Calculated properties

crystal & space group & case & functional & remark & electron work function [eV] \\
\hline
AgRh$_{2}$Zr$_{2}$ (100) surface & P4/mbm & 11.2 Å thin film & SCAN+rVV10 & - & 3.90 \\
BiLa$_{3}$S$_{2}$ (11-20) surface & P-3m1 & 6.4 Å thin film & vdW-DF-C09 & - & 2.81 \\
AuPd$_{2}$Zr$_{2}$ (001) surface & Cmcm & 7.3 Å thin film & r²SCAN+D3(BJ)-ATM+SOC & - & 3.98 \\
GaFeV (110) surface & I4mm & 14.1 Å thin film & r²SCAN+rVV10 & - & 4.80 \\
TiIn & Pmma & (110) surface, 10.2 Å film & r²SCAN+SOC & - & 3.97 \\
Sn$_{2}$In$_{2}$Mg$_{5}$ & - & film, in (001) orientation,, ca. 12 Å thick, in the ordered crystal's own setting, outermost In sites occupied by Cd & DFT-PBEsol & - & 3.76 \\
NiMn$_{2}$O$_{8}$ & - & point defect $\mathrm{Ru_{Mn}}$ in a sheet, 1/6 substitution & DFT (r2SCAN) & doubtful & 7.16 \\
Au$_{2}$Ti$_{2}$C (10-11) surface & R-3m & 7.9 Å thin film & AM05 & - & 3.38 \\
AuSn & - & film, in (110) orientation,, ~15 Å thick & DFT (LDA) & - & 4.53 \\
Al$_{6}$MnSi$_{2}$ (10-10) surface & P-62m & 17.7 Å thin film & HSE12s & doubtful & 3.62 \\
Y$_{4}$N$_{3}$ (100) surface & I4/mmm & 7.3 Å thin film & DFT-PBEsol & - & 2.37 \\
NiRhLaSi$_{2}$ (100) surface & P4/nmm & 6.1 Å thin film & WC & - & 3.63 \\